compound	symmetry	system	theory	remark	result
BN	F-43m	Cu_i center	G₀W₀@r2SCAN + r2SCAN relaxation energies	a lower state may be missing; less sure for a partly filled d or f shell; the host's gap may be too narrow; not converged with the cell's size; not checked against measurements	transition level ε(2+/+) measured from the VBM 0.16 eV
zircon-type O4SiZr	-	Na_i center	r2SCAN meta-GGA	a lower state may be missing	number of unpaired electrons per defect of charge +1 0.0; number of unpaired electrons per defect of charge 0 1; Na site-projected magnetic moment inside the PAW augmentation sphere, defect charge 0 0.01 Bohr magnetons